DFT results

HSE06 run on Sc3Sb2Se [Immm] finished: Debye temperature ΘD from the average sound velocity = 340.3 K
PBEsol run on BaSrCaLaTe4 [P2/m] finished: Debye temperature ΘD from the average sound velocity = 207.5 K
r2SCAN run on Nb3Hf2Ta3C8 [P2/m] finished: Debye temperature ΘD from the average sound velocity = 641.9 K
HSE06 run on Sc2HfIn [P4/mmm] finished: Debye temperature ΘD from the average sound velocity = 302.2 K
PET-MAD-S 1.6 (machine-learned potential) run on In3Ga4P6As [Cm] finished: Debye temperature ΘD from the average sound velocity = 343.2 K
r2SCAN run on HfAl2F8 [C2/m] finished: Debye temperature ΘD from the average sound velocity = 307.8 K
r2SCAN run on KZnInCl6 [P312] finished: Debye temperature ΘD from the average sound velocity = 194.2 K
MACE-MPA-0 (machine-learned potential) run on EuMg5 [C2/m] (remark: doubtful: it relaxed to a cell whose proportions differ from the given one's by over 8%) finished: Debye temperature ΘD from the average sound velocity = 216.2 K
r2SCAN run on Be2Cd3SSe4 [Imm2] finished: Debye temperature ΘD from the average sound velocity = 261.2 K
PBEsol run on AuAlS2 [P42/m] (remark: doubtful: it relaxed to a cell whose proportions differ from the given one's by over 8%) finished: Debye temperature ΘD from the average sound velocity = 144.8 K
r2SCAN run on La2GaTe [Cmcm] finished: Debye temperature ΘD from the average sound velocity = 230.3 K
PBEsol run on MgCd3STe3 [R3m] finished: Debye temperature ΘD from the average sound velocity = 173.1 K
PET-OMAD-S (machine-learned potential) run on InGa3N2As2 [Cmm2] finished: Debye temperature ΘD from the average sound velocity = 340.6 K
r2SCAN run on HfGe [Pnma] finished: Debye temperature ΘD from the average sound velocity = 314.7 K
r2SCAN run on PtCoAl [P63/mmc] (remark: doubtful) finished: Debye temperature ΘD from the average sound velocity = 379.4 K
r2SCAN run on Ru2NiSn [P4/mmm] finished: Debye temperature ΘD from the average sound velocity = 435.4 K
PET-OMAD-S (machine-learned potential) run on RbKHgSb [P63mc] finished: Debye temperature ΘD from the average sound velocity = 105.2 K
PBEsol run on Al4SnSb2Se [I-42m] finished: Debye temperature ΘD from the average sound velocity = 280.0 K
r2SCAN run on SrCu2S2 [I4/mmm] finished: Debye temperature ΘD from the average sound velocity = 302.0 K
r2SCAN run on La4PTe2O [P2/m] finished: Debye temperature ΘD from the average sound velocity = 270.8 K
PBEsol run on Na2InAlTe4 [I-4] finished: Debye temperature ΘD from the average sound velocity = 117.9 K
HSEsol run on BaRuO3 [P21/m] finished: Debye temperature ΘD from the average sound velocity = 428.3 K
GFN1-xTB (tight binding) run on In3Ga4AlN8 [Pm] finished: Debye temperature ΘD from the average sound velocity = 367.0 K
r2SCAN run on Mg3Cd2ZnTe6 [P3m1] finished: Debye temperature ΘD from the average sound velocity = 183.1 K